First-principles data

the aqueous cleavage of the In-N bond of InF2(H2O)-NHIn(OH)2(H2O) (a cluster model of InN) by acid hydrolysis with H3O⁺, 3 further explicit waters, etchant at 1 mol/L, hydrolysis; ωB97M-V/C-PCM//B3LYP-D4 (remark: this method missed its lab check; includes the metal's uptake of water; the metal may hold too few waters; forms with a further bridge, which can be much lower, were left out); Gibbs energy of the reactant complex relative to the separated reactants (25 °C): -100.5 kJ/mol; Gibbs energy of the transition state relative to the separated reactants (In-N breaks and H transfer, 25 °C): -30.5 kJ/mol; Gibbs energy of the product complex relative to the separated reactants (25 °C): -102.4 kJ/mol
amorphous multicomponent oxide with In, Ga and Zn cations in a mole ratio of 1:2:1, Zn atom (bonded to 5 O; 3.01 Å from the defect) at interstitial H (charge +1; as a hydroxyl; nearest metals Zn at 2.4 Å, Ga at 2.5 Å, In at 2.7 Å, Zn at 2.8 Å and Zn at 2.9 Å); HSE06 on r²SCAN geometries (remark: such values missed their lab check; a learned potential made the glass); quadrupole coupling C_Q of ⁶⁷Zn: 28.4 MHz
OH/H-terminated Si(100)-(2×1) (one of each per dimer, all OH on the same side of the dimer row), O atom (in a molecule with no bond to the surface; bonded to S; accepting an H bond from O; one of 2 alike) of intact adsorbed MeSO3H, surface concentration Γ = 0.85 nm⁻²; r²SCAN ΔSCF on r²SCAN+rVV10 geometries (remark: its lab check passed, but had no case like this; the surface is metastable, as it has a lower form; at best metastable, as a reacted form is lower); core-level O 1s binding energy (from the vacuum level of the adsorbate-free surface, calibrated to one measured line): 537.19 eV
vapor-phase oxidative addition (OA) step NiCl2 + CH4 → NiH(CH3)Cl2; ωB97X-V (remark: a species has a lower, rearranged form); Hirshfeld charge on the Ni in the product: 0.23 e
reconstructed β-Si3N4(0001) surface, free of adsorbates, one impact of a neutral 15 eV Ar atom, normal incidence, impact parameters 1.78 Å to N (0.8 Å deep) and 0.46 Å to Si (1.9 Å deep), slab at 0 K, depth measured from the topmost host atom, positive inward; r²SCAN molecular dynamics (remark: one trajectory, not a mean); gain in potential energy (at 1.3 fs): -0.03 eV; gain in potential energy (at 8.9 fs): 0.10 eV; gain in potential energy (at 16.7 fs): 0.94 eV; gain in potential energy (at 24.9 fs): 3.66 eV; gain in potential energy (at 35.3 fs): 9.31 eV; gain in potential energy (at 37.8 fs): 9.62 eV
the reaction Rh(acac)(cod)* → Rh(cyclo[CCH2CH2CHCHCH2CH2CH])(acac)* + H* on Rh(100), acac: acetylacetonate, cod: 1,5-cyclooctadiene; harmonic transition-state theory on rev-vdW-DF2 (remark: this method missed its lab check on barriers); log10 of the forward rate constant in s⁻¹ (200 °C): 12.8; log10 of the forward rate constant in s⁻¹ (300 °C): 12.7; log10 of the forward rate constant in s⁻¹ (400 °C): 12.8; log10 of the backward rate constant in s⁻¹ (300 °C, per site at unit coverages): 5.8; log10 of the reaction probability per collision from the gas (300 °C): 0.0
W vacancy near the amorphous HfO2/monolayer WS2 interface, monolayer WS2 side of interface 2, 3.1 Å in, site with 6 S neighbours; r²SCAN+rVV10 (remark: one site in one model; a metastable level in HSE06; the carrier is trapped on other atoms nearby; the same calculation in HSE06 missed its lab check); transition level above valence band of monolayer WS2 (0/-1): 0.56 eV
carborundum (P63mc), Fe on Si's site at the C core of the basal 90° Shockley partial, 4H polytype, Burgers vector 1/3⟨1-100⟩, line along ⟨11-20⟩, glide plane (0001), core structure: glide set, with the double-period reconstruction, one defect per 12.3 Å of line; r2SCAN; distance from Fe to its nearest atom (in the bulk, charge -1): 2.00 Å; Löwdin charge of Fe (in the bulk, charge -1): 1.37 e; Hirshfeld moment of Fe (in the bulk, charge -1): 3.66 μB
moly disilicide (I4/mmm), chlorine interstitial migration, pathway passes through substitutional Cl on the Si site, with the Si atom kicked out; RPBE on rescaled r²SCAN geometries (remark: not checked against measurements); migration barrier for diffusion within the (001) plane (without zero-point energy): 1.30 eV; migration barrier for diffusion within the (001) plane (with zero-point energy from r2SCAN): 1.27 eV
Al2Ti (Cmmm), antisite disorder, long-range order parameter 0.74, where 1 is ordered and 0 random, begun with parallel moments; LDA on PBEsol geometries (remark: relaxed without spin); mean size of an atom's magnetic moment: 0.00 μB; largest size of an atom's magnetic moment: 0.00 μB
step N2O* → N2* + O* on COD-precovered Ru(0001) (1.3 COD/nm²), 1.59 nm² cell, cod: 1,5-cyclooctadiene; harmonic transition-state theory on RPBE//rev-vdW-DF2; log10 of the forward rate constant in s⁻¹ (200 °C): 12.8; log10 of the forward rate constant in s⁻¹ (300 °C): 12.9; log10 of the forward rate constant in s⁻¹ (400 °C): 13.0; log10 of the backward rate constant in s⁻¹ (300 °C, per site at unit coverages): -14.1; log10 of the reaction probability per collision from the gas (300 °C, if the layer doesn't block it): -2.3
m-hafnium(IV) oxide, complex of a nitrogen atom occupying an oxygen lattice site and a niobium atom occupying a hafnium lattice site, charge +1, spin 1/2, on the O site with 3 Hf at a mean 2.08 Å, about C1 symmetry, nucleus: O with 3 Hf at 2.02 to 2.16 Å, 2.8 Å from the atom with the most spin; HSE06 (remark: this charge is never the stable one); net p spin on the atom (in its PAW sphere): 0.024 electrons
amorphous In-Ga mixed oxide with a molar In-to-Ga ratio of 1:5, Ga atom (neighbours O at 1.87, 1.90, 1.96 and 1.98 Å; H at 1.61 Å; nearest metal Ga at 2.75 Å; 1.61 Å from the defect) at an O vacancy with two H 3.9 and 4.1 Å away (charge 0; as two H on metals; the missing O was bonded to 3 Ga; the metals nearest to the vacant site are Ga at 2.1 Å, Ga at 2.1 Å, Ga at 2.8 Å, Ga at 2.9 Å and Ga at 2.9 Å); LAK ΔSCF on r²SCAN geometries (remark: not checked against measurements; a learned potential made the glass; includes a lasting rearrangement of the glass); core-level Ga 2p binding-energy shift (relative to its element's mean in the defect-free film): -0.67 eV
Ga7AlAs8 (F-43m), Hf on Ga's site, an ordered alloy, on the 24g site with 4 As neighbours at a mean 2.46 Å; DD-RSH-CAM (remark: this method missed its lab check); highest stable charge: 1 e; lowest stable charge: 0.00 e
initially bare Al(100), after adsorbing 0.8 I per nm², reaction HI(g) → I(surface) + 1/2 H2(g), 1.27 nm² cell; RPBE//r²SCAN+rVV10 (remark: r2SCAN+rVV10 missed its lab check); mean reaction energy (from zero up to this coverage): -0.95 eV
amorphous In-Ga-Zn oxide (In:Ga:Zn = 3:2:1), Ga atom (bonded to 5 O; 3.84 Å from the defect) at an O vacancy holding two H (charge 0; as two H on metals; the missing O was bonded to 2 In, 1 Ga and 1 Zn; nearest metals Zn at 1.7 Å, Ga at 2.0 Å, In at 2.8 Å, In at 2.8 Å and In at 3.2 Å); LAK on r²SCAN geometries (remark: such values missed their lab check; a learned potential made the glass; includes a lasting rearrangement of the glass; the sign means little, as η is near 1); quadrupole coupling C_Q of ⁷¹Ga: -19.6 MHz
gaseous B(OH)2, name: dihydroxoboron; binary-encounter-Bethe (BEB) theory on G0W0 levels//ωB97X-D3(BJ) (remark: this method missed its lab check); peak total electron-impact ionization cross section: 5.75 Å²
interstitial C near the interface of amorphous HfO2 on amorphous InGaZn4O7, 0.4 Å into the amorphous HfO2 from interface 2, bonded to 3 O at charge +4, bonded to 2 O + 1 Zn at charge +2; HSE06 (remark: one site in one model; shallow levels aren't counted; its depth differs with its charge); stable charge across the gap of amorphous InGaZn4O7: 4 e
amorphous multicomponent oxide with In, Ga and Zn cations in a mole ratio of 2:1:2, In atom (bonded to 5 O; 3.76 Å from the defect) at an O vacancy holding one H (charge -1; as H on metal; the missing O was bonded to 3 In and 1 Ga; nearest metals Ga at 1.8 Å, In at 2.2 Å, In at 2.4 Å, In at 2.5 Å and Ga at 3.4 Å); r2SCAN (remark: not checked against measurements; a learned potential made the glass; it may ionize in a larger cell; metals trap two of the electrons, and in HSE06 such forms are almost never as stable as charge +1; without the cell's charged background, about 0.2 eV higher per unit of positive charge; with the core hole its sign may differ); initial-state In 1s binding-energy shift (relative to its element's mean in the defect-free film): -0.28 eV; initial-state In 1s binding-energy shift (relative to the same atom without the defect): -0.28 eV
amorphous multicomponent oxide with In, Ga and Zn cations in a mole ratio of 1:4:1, O atom (bonded to 1 In and 2 Ga; 2.99 Å from the defect) at an O vacancy (charge 0; the missing O was bonded to 1 In, 1 Ga and 1 Zn; nearest metals Ga at 1.5 Å, In at 1.6 Å, Zn at 2.2 Å, Ga at 3.3 Å and Ga at 3.6 Å); r2SCAN (remark: such values missed their lab check; a learned potential made the glass); quadrupole coupling C_Q of ¹⁷O: 5.42 MHz; field-gradient asymmetry η: 0.27
interstitial In near the interface of amorphous Al2O3 on amorphous InGaZn4O7, 4.6 Å into the amorphous Al2O3 from interface 1, bonded to 5 O at charge +3, bonded to 1 Al + 3 O at charge +1; HSE06 (remark: one site in one model; one charge is only metastable; includes a wider rearrangement of the stack; not converged with the cell's size; this method missed its lab check; includes rebonding); mass-weighted displacement ΔQ between the charge states (+3/+1): 20.7 amu^½ Å
amorphous multicomponent oxide with In, Ga and Zn cations in a mole ratio of 2:1:3, O atom (bonded to 2 In, 1 Ga and 1 Zn; 3.87 Å from the defect) at interstitial H (charge -1; as H on metal; nearest metals In at 1.9 Å, In at 2.5 Å, In at 2.5 Å, Zn at 2.5 Å and Ga at 2.7 Å); r2SCAN (remark: not checked against measurements; a learned potential made the glass; usually not the lowest form at this charge; without the cell's charged background, about 0.2 eV higher per unit of positive charge; with the core hole its sign may differ); initial-state O 1s binding-energy shift (relative to its element's mean in the defect-free film): 0.38 eV; initial-state O 1s binding-energy shift (relative to the same atom without the defect): -0.02 eV
ruthenium monosilicide (Pm-3m), vacancy-assisted molybdenum migration, Ru-site species + V_Ru pair, chemical-potential range cut off by elemental precipitation or spontaneous vacancies, stability against other compounds not imposed; optB86b-vdW on r²SCAN geometries (remark: the same calculation in r2SCAN missed its lab check; may not be converged with the cell's size; an upper bound; diffusion in real samples may be far faster); activation energy of diffusion with equilibrium vacancies (Ru-rich): 4.78 eV; activation energy of diffusion with equilibrium vacancies (Si-rich): 4.18 eV
Ge at an Ta site in a-Ta75Si25, average over sites; PBEsol on r²SCAN geometries (remark: not checked against measurements; a learned potential made the glass); substitution energy (against bulk Ge and bulk Ta): 0.20 eV
amorphous InGaZnO4 (cooled at 3 K/ps), O atom (neighbours Ga at 1.87 Å (which has 4 O), Zn at 1.98 Å (4 O), In at 2.14 Å (5 O), Ga at 2.20 Å (5 O); 2.88 Å from the defect) at an O vacancy with one H 2.5 Å away (charge 0; as H on metal; the missing O was bonded to 3 In; the metals nearest to the vacant site are In at 2.1 Å, In at 2.1 Å, In at 2.2 Å, Zn at 2.9 Å and Ga at 3.5 Å); LAK on r²SCAN geometries (remark: a learned potential made the glass; it may ionize in a larger cell; this form is never the stable one in HSE06); net s spin on the atom (in its PAW sphere): 0.004 electrons; net p spin on the atom (in its PAW sphere): 0.030 electrons
rock-salt lead monoselenide (Fm-3m), silicon atom occupying a lead lattice site, each chemical potential set to the energy per atom of the pure element; HSE06 (remark: not checked against measurements); formation energy with Fermi level in mid gap: 1.39 eV; most stable charge with Fermi level in mid gap: 2 e; formation energy with Fermi level at valence band top (charge +2): 0.67 eV; formation energy with Fermi level at valence band top (charge 0): 1.69 eV
zirconium(IV) carbide (Fm-3m), under uniaxial tension along [111], all other stress components relaxed; r2SCAN (remark: past the first instability in r2SCAN); strain energy (at 17.5% tensile strain): 447.8 meV/atom; strain energy (at 20% tensile strain): 569.1 meV/atom; strain energy (at 22.5% tensile strain): 699.2 meV/atom; strain energy (at 25% tensile strain): 836.3 meV/atom; strain energy (at 27.5% tensile strain): 978.8 meV/atom; strain energy (at 30% tensile strain): 1125.3 meV/atom
amorphous CaMgSi2O6, reaction Ca-O + H2 → Ca-H + H-O of one molecule with one Ca-O bond, at one 2.31 Å bond picked for a low transition state, with the attacked Ca bonded to 6 O, and the leaving O to 1 Si and 2 Ca at angles of 108° and 132° to the bond; PBE0-D3(BJ) on r²SCAN+rVV10 geometries (remark: barely checked against measurements; a learned potential made the glass; other bonds change too; probably about 0.2 eV too low, to judge by coupled cluster on molecules; the search is unsure in glasses with a metal; the attacked bond doesn't fully break); transition-state energy (relative to the free gas and the empty glass): 0.77 eV; activation barrier (from the molecule's lowest state beside the bond): 0.83 eV
the gas-phase protolysis BBrF2 + HF → BF3 + HBr; transition-state theory with Eckart tunneling on ωB97M-V//ωB97X-D3(BJ) (remark: this method missed its lab check on rates); log10 of the reaction probability per collision (100 °C, high-pressure limit): -9.2; log10 of the reaction probability per collision (200 °C, high-pressure limit): -8.1; log10 of the reaction probability per collision (300 °C, high-pressure limit): -7.4; log10 of the reaction probability per collision (400 °C, high-pressure limit): -6.9
GeS2 in non-crystalline form, reaction S-S + HCl → S-Cl + H-S of one molecule with one S-S bond, one bond chosen as typical (2.06 Å), attacked S coordinated by 1 S and 1 Ge, leaving S by 1 S and 1 Ge, angle to the bond 95°; transition-state theory on r²SCAN+rVV10 (remark: not checked against measurements; a learned potential made the glass; other bonds change too; may be several orders of magnitude too high; the highest of 2 saddles; no tunnelling or back reaction); log10 of the rate constant in s⁻¹ (once the molecule is beside the bond, 25 °C): -11.7; log10 of the rate per bond in s⁻¹ (in equilibrium with the gas at 1 bar, 25 °C): -16.8
Bi at an Ta site in a-Ru50Ta50, average over sites; PBEsol on r²SCAN geometries (remark: not checked against measurements; a learned potential made the glass; only 2 sites gave a value; sites were chosen for an easy hop of the host's atom); binding energy to a neighbouring Ta vacancy (positive if they attract): 0.36 eV; barrier to hop into a neighbouring Ta vacancy: 0.10 eV
Ge(100)-(2×1) with one SH and one H per dimer, all SH on the same side of the dimer row, reaction S-H* + InMe3 → S-InMe2* + CH4 (first ligand exchange), lateral cell area of 1.28 nm²; rev-vdW-DF2//r²SCAN+rVV10 (remark: not checked against measurements); adsorption energy before reaction (negative if bound): -0.62 eV; reaction energy (from the separated reactants to the separated products): -2.01 eV; reaction energy (from the separated reactants to the adsorbed products, before desorption): -2.16 eV; desorption energy of the gaseous product: 0.15 eV